r2SCAN run on orthorhombic ordered BaS0.2Se0.8(1 0 0) slab in Immm, 9.2-Å-thick slab finished: electron affinity = 1.73 eV
HISS run on tetragonal AlNaSe2(1 0 0) slab in I4/mcm, 15.1-Å-thick slab finished: electron affinity = 3.34 eV
PBEsol run on tetragonal AsCaCu(1 1 0) slab in I41md, 5.8-Å-thick slab finished: electron affinity = 3.40 eV
PBEsol run on monoclinic ordered In0.5Ga0.5P(0 1 0) slab in Cm, 8.0-Å-thick slab finished: electron affinity = 4.10 eV
r2SCAN run on Sn3Si6C in Imm2, (010) surface, 3.9 Å film finished: electron affinity = 4.73 eV
PBEsol run on monoclinic aluminum vanadate (AlVO4) in C2/m, (0 0 1) surface, 6.0-Å-thick slab finished: electron affinity = 4.64 eV
r2SCAN+D3(BJ)-ATM run on tetragonal lanthanum vanadate (LaVO4) in I41/a, (0 0 1) surface, 8.9-Å-thick slab finished: electron affinity = 3.74 eV
LDA run on tetragonal ordered Ge0.25Si0.75(1 0 0) slab in P-4m2, slab thickness 9.7 Å, H-passivated finished: electron affinity = 3.48 eV
SOGGA run on tetragonal HgMg2Se5Zn2(1 0 0) slab in I-4m2, 8.3-Å-thick slab finished: electron affinity = 4.11 eV
r2SCAN run on 3R-CCl2Lu2, two-dimensional (2D) nanosheet, 2 monolayers finished: electron affinity = 4.60 eV
HSE06 run on orthorhombic ordered Ga0.5In0.5As(1 1 0) slab in Pmc21, 10.7-Å-thick slab finished: electron affinity = 3.89 eV
HSE12s run on orthorhombic gadolinium aluminate(1 0 0) slab, 10.6-Å-thick slab finished: electron affinity = 2.39 eV